Calculated properties

crystal & symmetry & method & result \\
\hline
AlGaSeTe3Zn & No. 1 & r2SCAN+rVV10 & shear modulus 23.5 GPa; elastic modulus 58.7 GPa; Poisson's ratio σ 0.25; ρ 5.17 g/cm^3; inverse volume compressibility 38.8 GPa; A^U 0.91 \\
A-site-ordered spinel Cr4CuInS8 & - & DFT-r2SCAN & B/G ratio 2.24; longitudinal sound velocity 5.92 km s⁻¹; transverse elastic wave velocity v_t 3.13 km s⁻¹; Debye sound velocity v_D 3.50 km s⁻¹; Debye temperature θ_D 396 K; minimum phonon thermal conductivity 0.98 W m-1 K-1 \\
CoCs6O5Zn & No. 8 & r2SCAN+U+rVV10 & mean Cs Bader volume 33.9 Å^3; mean Zn Bader volume 15.2 Å^3; mean Co Bader volume 16.7 Å^3; mean O Bader volume 17.6 Å^3 \\
Ag7Al3Sr2 & No. 10 & DFT-r2SCAN & ρλ product along the least favorable axis 19.0 ×10⁻¹⁶ Ω m² \\
TlBiOSe & P4/nmm & r2SCAN shifted to the HSE06 gap with spin–orbit coupling & long-wavelength refractive index 3.65; high-frequency dielectric constant ε_∞ 13.3; index of refraction n for 589 nm light 5.01; optical anisotropy Δn in the long-wavelength limit 0.382; Δn at 589 nm 1.222; direct absorption edge (α = 1 μm⁻¹) 0.99 eV \\
LaNiPtSb2 & No. 129 & DFT-r2SCAN & plasma frequency 3.89 eV; root mean square (RMS) electron velocity on the Fermi surface 6.16 ×10⁵ m/s; product of resistivity and mean free path 21.0 ×10⁻¹⁶ Ω m²; plasma frequency along the direction where it is lowest 3.23 eV; plasma frequency along the direction where it is highest 4.19 eV; electrical resistivity times electron mean free path (ρ·λ) for transport along the best axis 17.8 ×10⁻¹⁶ Ω m² \\
CTaW & No. 156 & DFT-r2SCAN & reflectivity (450 nm) 47 %; reflectivity (550 nm) 51 %; reflectivity (633 nm) 53 %; reflectivity (650 nm) 53 % \\
AuHf2P & No. 166 & DFT-r2SCAN & shear modulus 62.7 GPa; elastic modulus 164 GPa; Poisson's ratio σ 0.31; ρ 12.6 g/cm^3; inverse volume compressibility 142 GPa; A^U 1.7 \\
RbFeOsO6 & P312 & r2SCAN+U shifted to the HSE06 gap & refractive index for 589 nm light polarised normal to the c axis 2.95; c-axis refractive index at 589 nm 2.35 \\
Ge2MgY2 & No. 127 & DFT-r2SCAN & average partial charge on yttrium by Bader partitioning 1.53 e; average partial charge on magnesium by Bader partitioning 0.94 e; average partial charge on germanium by Bader partitioning -2.00 e \\
Al2CaSn2 & No. 164 & DFT-r2SCAN & N(E_F) including spin-orbit coupling 0.15 per eV per atom \\
cupromolybdite (Cu3Mo2O9) & - & r2SCAN+U & average partial charge on copper by Bader partitioning 1.31 e; average partial charge on molybdenum by Bader partitioning 2.77 e; average partial charge on oxygen by Bader partitioning -1.05 e \\